{"formula": "Zr2YTe3", "sg": "P-6m2, #187", "xc": "r2SCAN+rVV10", "crystallographic density Dx [g/cm³]": 7.07, "formation energy with respect to competing phases [meV/atom]": 53, "cohesive energy of the solid [eV/atom]": 5.18, "DOS at the Fermi level [per eV per atom]": 0.23}
{"formula": "ZrAl2SrO6", "sg": "C2/c, #15", "xc": "r²SCAN", "crystallographic density Dx [g/cm³]": 4.25, "cohesive energy of the solid [eV/atom]": 6.63}
{"formula": "YGePo", "sg": "P-3m1", "xc": "r²SCAN", "crystallographic density Dx [g/cm³]": 6.75, "formation energy with respect to competing phases [meV/atom]": 179, "cohesive energy of the solid [eV/atom]": 4.20, "DOS at the Fermi level [per eV per atom]": 0.21}
{"formula": "Hf3SiC2", "sg": "P63/mmc, #194", "xc": "r²SCAN", "crystallographic density Dx [g/cm³]": 11.20, "formation energy with respect to competing phases [meV/atom]": 58, "cohesive energy of the solid [eV/atom]": 7.45, "DOS at the Fermi level [per eV per atom]": 0.27}
{"formula": "InMgSiN3", "sg": "Cc, #9", "xc": "r²SCAN", "crystallographic density Dx [g/cm³]": 4.80, "formation energy with respect to competing phases [meV/atom]": 26, "cohesive energy of the solid [eV/atom]": 4.78}
{"formula": "AlScBaTe4", "sg": "I-4, #82", "xc": "r2SCAN+rVV10", "crystallographic density Dx [g/cm³]": 4.68, "formation energy with respect to competing phases [meV/atom]": 153, "cohesive energy of the solid [eV/atom]": 4.10}
{"formula": "V2Mn2C3", "sg": "R-3m", "xc": "r²SCAN", "crystallographic density Dx [g/cm³]": 6.17, "formation energy with respect to competing phases [meV/atom]": 44, "cohesive energy of the solid [eV/atom]": 5.86, "DOS at the Fermi level [per eV per atom]": 0.46}
{"formula": "Te2SO3", "sg": "Pmn21, #31", "xc": "r2SCAN+rVV10", "crystallographic density Dx [g/cm³]": 4.88, "formation energy with respect to competing phases [meV/atom]": 169, "cohesive energy of the solid [eV/atom]": 3.51}